Q: What does LDA give for barium calcium hafnium oxide (BaCaHf2O6) in Fm-3m (in the unit cell of BaCaTi2O6)?
A: The calculated min. direct gap is 3.605 eV.